Mg₃₀O₃₂SnZn (P4/mmm) by r2SCAN+U => a-axis lattice thermal conductivity κ_lat at 300 K (r2SCAN+U, phonon BTE) 9.53 W m⁻¹ K⁻¹, lattice contribution to the thermal conductivity along b at 300 K (Peierls–Boltzmann equation, r2SCAN with a Hubbard U correction) 9.53 W m⁻¹ K⁻¹, lattice thermal conductivity along the c axis at 300 K (BTE, r2SCAN+U) 10.81 W m⁻¹ K⁻¹, phonon thermal conductivity κph in the direction where it is highest, from the Boltzmann equation with r2SCAN+U at 300 K 10.81 W m⁻¹ K⁻¹, phonon mean free path at 50% cumulative lattice thermal conductivity at 300 K (BTE, r2SCAN+U) 66.8 nm, directionally averaged isotopically pure lattice thermal conductivity κ_lat at 300 K from the Boltzmann transport equation with r²SCAN+U 10.17 W m⁻¹ K⁻¹
CaO₇P₂V (P1̄) by r2SCAN+U (remark: without scattering by spins) => a-axis lattice thermal conductivity κ_lat at 300 K (r2SCAN+U, phonon BTE) 2.89 W m⁻¹ K⁻¹, lattice contribution to the thermal conductivity along b at 300 K (Peierls–Boltzmann equation, r2SCAN with a Hubbard U correction) 3.57 W m⁻¹ K⁻¹, lattice thermal conductivity along the c axis at 300 K (BTE, r2SCAN+U) 2.42 W m⁻¹ K⁻¹, phonon thermal conductivity κph in the direction where it is highest, from the Boltzmann equation with r2SCAN+U at 300 K 3.62 W m⁻¹ K⁻¹, directionally averaged isotopically pure lattice thermal conductivity κ_lat at 300 K from the Boltzmann transport equation with r²SCAN+U 2.96 W m⁻¹ K⁻¹
BaMn₂O₉P₂ (C2) by r2SCAN+U (remark: without scattering by spins) => a-axis lattice thermal conductivity κ_lat at 300 K (r2SCAN+U, phonon BTE) 4.13 W m⁻¹ K⁻¹, lattice contribution to the thermal conductivity along b at 300 K (Peierls–Boltzmann equation, r2SCAN with a Hubbard U correction) 2.71 W m⁻¹ K⁻¹, lattice thermal conductivity along the c axis at 300 K (BTE, r2SCAN+U) 1.25 W m⁻¹ K⁻¹, phonon thermal conductivity κph in the direction where it is highest, from the Boltzmann equation with r2SCAN+U at 300 K 4.17 W m⁻¹ K⁻¹, directionally averaged isotopically pure lattice thermal conductivity κ_lat at 300 K from the Boltzmann transport equation with r²SCAN+U 2.68 W m⁻¹ K⁻¹
NiMnV4O12 (C2) by r2SCAN+U (remark: without scattering by spins) => a-axis lattice thermal conductivity κ_lat at 300 K (r2SCAN+U, phonon BTE) 2.32 W m⁻¹ K⁻¹, lattice contribution to the thermal conductivity along b at 300 K (Peierls–Boltzmann equation, r2SCAN with a Hubbard U correction) 2.25 W m⁻¹ K⁻¹, lattice thermal conductivity along the c axis at 300 K (BTE, r2SCAN+U) 3.75 W m⁻¹ K⁻¹, phonon thermal conductivity κph in the direction where it is highest, from the Boltzmann equation with r2SCAN+U at 300 K 3.75 W m⁻¹ K⁻¹, directionally averaged isotopically pure lattice thermal conductivity κ_lat at 300 K from the Boltzmann transport equation with r²SCAN+U 2.69 W m⁻¹ K⁻¹
O₉Ti₃V₂ (C2/c) by r2SCAN+U (remark: without scattering by spins) => a-axis lattice thermal conductivity κ_lat at 300 K (r2SCAN+U, phonon BTE) 6.61 W m⁻¹ K⁻¹, lattice contribution to the thermal conductivity along b at 300 K (Peierls–Boltzmann equation, r2SCAN with a Hubbard U correction) 6.58 W m⁻¹ K⁻¹, lattice thermal conductivity along the c axis at 300 K (BTE, r2SCAN+U) 6.62 W m⁻¹ K⁻¹, phonon thermal conductivity κph in the direction where it is highest, from the Boltzmann equation with r2SCAN+U at 300 K 6.93 W m⁻¹ K⁻¹, directionally averaged isotopically pure lattice thermal conductivity κ_lat at 300 K from the Boltzmann transport equation with r²SCAN+U 6.66 W m⁻¹ K⁻¹
CrO₆Zr₂ (P1̄) by r2SCAN+U (remark: without scattering by spins) => a-axis lattice thermal conductivity κ_lat at 300 K (r2SCAN+U, phonon BTE) 10.11 W m⁻¹ K⁻¹, lattice contribution to the thermal conductivity along b at 300 K (Peierls–Boltzmann equation, r2SCAN with a Hubbard U correction) 8.03 W m⁻¹ K⁻¹, lattice thermal conductivity along the c axis at 300 K (BTE, r2SCAN+U) 8.78 W m⁻¹ K⁻¹, phonon thermal conductivity κph in the direction where it is highest, from the Boltzmann equation with r2SCAN+U at 300 K 10.29 W m⁻¹ K⁻¹, directionally averaged isotopically pure lattice thermal conductivity κ_lat at 300 K from the Boltzmann transport equation with r²SCAN+U 8.85 W m⁻¹ K⁻¹
tetragonal CuO₂Sr by r2SCAN+U (remark: without scattering by spins) => a-axis lattice thermal conductivity κ_lat at 300 K (r2SCAN+U, phonon BTE) 12.04 W m⁻¹ K⁻¹, lattice contribution to the thermal conductivity along b at 300 K (Peierls–Boltzmann equation, r2SCAN with a Hubbard U correction) 12.04 W m⁻¹ K⁻¹, lattice thermal conductivity along the c axis at 300 K (BTE, r2SCAN+U) 6.35 W m⁻¹ K⁻¹, phonon thermal conductivity κph in the direction where it is highest, from the Boltzmann equation with r2SCAN+U at 300 K 12.04 W m⁻¹ K⁻¹, directionally averaged isotopically pure lattice thermal conductivity κ_lat at 300 K from the Boltzmann transport equation with r²SCAN+U 10.25 W m⁻¹ K⁻¹
Mn₂O₅Pr (Pbam) by r2SCAN+U (remark: without scattering by spins) => a-axis lattice thermal conductivity κ_lat at 300 K (r2SCAN+U, phonon BTE) 10.71 W m⁻¹ K⁻¹, lattice contribution to the thermal conductivity along b at 300 K (Peierls–Boltzmann equation, r2SCAN with a Hubbard U correction) 13.56 W m⁻¹ K⁻¹, lattice thermal conductivity along the c axis at 300 K (BTE, r2SCAN+U) 15.78 W m⁻¹ K⁻¹, phonon thermal conductivity κph in the direction where it is highest, from the Boltzmann equation with r2SCAN+U at 300 K 15.78 W m⁻¹ K⁻¹, directionally averaged isotopically pure lattice thermal conductivity κ_lat at 300 K from the Boltzmann transport equation with r²SCAN+U 13.41 W m⁻¹ K⁻¹
CrF₆Mg (R3̄) by r2SCAN+U (remark: without scattering by spins) => a-axis lattice thermal conductivity κ_lat at 300 K (r2SCAN+U, phonon BTE) 5.84 W m⁻¹ K⁻¹, lattice contribution to the thermal conductivity along b at 300 K (Peierls–Boltzmann equation, r2SCAN with a Hubbard U correction) 5.84 W m⁻¹ K⁻¹, lattice thermal conductivity along the c axis at 300 K (BTE, r2SCAN+U) 7.92 W m⁻¹ K⁻¹, phonon thermal conductivity κph in the direction where it is highest, from the Boltzmann equation with r2SCAN+U at 300 K 7.92 W m⁻¹ K⁻¹, directionally averaged isotopically pure lattice thermal conductivity κ_lat at 300 K from the Boltzmann transport equation with r²SCAN+U 6.55 W m⁻¹ K⁻¹
orthorhombic nickel arsenate by r2SCAN+U (remark: without scattering by spins) => a-axis lattice thermal conductivity κ_lat at 300 K (r2SCAN+U, phonon BTE) 14.89 W m⁻¹ K⁻¹, lattice contribution to the thermal conductivity along b at 300 K (Peierls–Boltzmann equation, r2SCAN with a Hubbard U correction) 12.99 W m⁻¹ K⁻¹, lattice thermal conductivity along the c axis at 300 K (BTE, r2SCAN+U) 16.61 W m⁻¹ K⁻¹, phonon thermal conductivity κph in the direction where it is highest, from the Boltzmann equation with r2SCAN+U at 300 K 16.61 W m⁻¹ K⁻¹, directionally averaged isotopically pure lattice thermal conductivity κ_lat at 300 K from the Boltzmann transport equation with r²SCAN+U 14.97 W m⁻¹ K⁻¹
CaCuF₄ (I4/mcm) by r2SCAN+U (remark: without scattering by spins) => a-axis lattice thermal conductivity κ_lat at 300 K (r2SCAN+U, phonon BTE) 4.60 W m⁻¹ K⁻¹, lattice contribution to the thermal conductivity along b at 300 K (Peierls–Boltzmann equation, r2SCAN with a Hubbard U correction) 4.60 W m⁻¹ K⁻¹, lattice thermal conductivity along the c axis at 300 K (BTE, r2SCAN+U) 4.98 W m⁻¹ K⁻¹, phonon thermal conductivity κph in the direction where it is highest, from the Boltzmann equation with r2SCAN+U at 300 K 4.98 W m⁻¹ K⁻¹, directionally averaged isotopically pure lattice thermal conductivity κ_lat at 300 K from the Boltzmann transport equation with r²SCAN+U 4.74 W m⁻¹ K⁻¹
CrO₆RbU (P2₁/c) by r2SCAN+U (remark: without scattering by spins) => a-axis lattice thermal conductivity κ_lat at 300 K (r2SCAN+U, phonon BTE) 0.41 W m⁻¹ K⁻¹, lattice contribution to the thermal conductivity along b at 300 K (Peierls–Boltzmann equation, r2SCAN with a Hubbard U correction) 0.93 W m⁻¹ K⁻¹, lattice thermal conductivity along the c axis at 300 K (BTE, r2SCAN+U) 0.93 W m⁻¹ K⁻¹, phonon thermal conductivity κph in the direction where it is highest, from the Boltzmann equation with r2SCAN+U at 300 K 0.93 W m⁻¹ K⁻¹, directionally averaged isotopically pure lattice thermal conductivity κ_lat at 300 K from the Boltzmann transport equation with r²SCAN+U 0.75 W m⁻¹ K⁻¹
CoO₆TeZn₂ (C2/c) by r2SCAN+U (remark: without scattering by spins) => a-axis lattice thermal conductivity κ_lat at 300 K (r2SCAN+U, phonon BTE) 8.31 W m⁻¹ K⁻¹, lattice contribution to the thermal conductivity along b at 300 K (Peierls–Boltzmann equation, r2SCAN with a Hubbard U correction) 11.66 W m⁻¹ K⁻¹, lattice thermal conductivity along the c axis at 300 K (BTE, r2SCAN+U) 13.25 W m⁻¹ K⁻¹, phonon thermal conductivity κph in the direction where it is highest, from the Boltzmann equation with r2SCAN+U at 300 K 13.25 W m⁻¹ K⁻¹, directionally averaged isotopically pure lattice thermal conductivity κ_lat at 300 K from the Boltzmann transport equation with r²SCAN+U 11.15 W m⁻¹ K⁻¹
AsNiO₃ (P1) by r2SCAN+U (remark: without scattering by spins) => a-axis lattice thermal conductivity κ_lat at 300 K (r2SCAN+U, phonon BTE) 8.03 W m⁻¹ K⁻¹, lattice contribution to the thermal conductivity along b at 300 K (Peierls–Boltzmann equation, r2SCAN with a Hubbard U correction) 5.37 W m⁻¹ K⁻¹, lattice thermal conductivity along the c axis at 300 K (BTE, r2SCAN+U) 6.43 W m⁻¹ K⁻¹, phonon thermal conductivity κph in the direction where it is highest, from the Boltzmann equation with r2SCAN+U at 300 K 9.10 W m⁻¹ K⁻¹, directionally averaged isotopically pure lattice thermal conductivity κ_lat at 300 K from the Boltzmann transport equation with r²SCAN+U 6.59 W m⁻¹ K⁻¹
GaNaO₈W₂ (P2/c) by r2SCAN+U => a-axis lattice thermal conductivity κ_lat at 300 K (r2SCAN+U, phonon BTE) 1.92 W m⁻¹ K⁻¹, lattice contribution to the thermal conductivity along b at 300 K (Peierls–Boltzmann equation, r2SCAN with a Hubbard U correction) 2.74 W m⁻¹ K⁻¹, lattice thermal conductivity along the c axis at 300 K (BTE, r2SCAN+U) 5.78 W m⁻¹ K⁻¹, phonon thermal conductivity κph in the direction where it is highest, from the Boltzmann equation with r2SCAN+U at 300 K 5.78 W m⁻¹ K⁻¹, phonon mean free path at 50% cumulative lattice thermal conductivity at 300 K (BTE, r2SCAN+U) 19.7 nm, directionally averaged isotopically pure lattice thermal conductivity κ_lat at 300 K from the Boltzmann transport equation with r²SCAN+U 3.49 W m⁻¹ K⁻¹
C₄Mn₃NaO₁₂ (R32) by r2SCAN+U (remark: without scattering by electrons or spins; metallic, and in good metals electrons carry most of the heat; the lattice part leaves out scattering by electrons, so may be too high) => a-axis lattice thermal conductivity κ_lat at 300 K (r2SCAN+U, phonon BTE) 1.56 W m⁻¹ K⁻¹, lattice contribution to the thermal conductivity along b at 300 K (Peierls–Boltzmann equation, r2SCAN with a Hubbard U correction) 1.56 W m⁻¹ K⁻¹, lattice thermal conductivity along the c axis at 300 K (BTE, r2SCAN+U) 1.98 W m⁻¹ K⁻¹, phonon thermal conductivity κph in the direction where it is highest, from the Boltzmann equation with r2SCAN+U at 300 K 1.98 W m⁻¹ K⁻¹, directionally averaged isotopically pure lattice thermal conductivity κ_lat at 300 K from the Boltzmann transport equation with r²SCAN+U 1.71 W m⁻¹ K⁻¹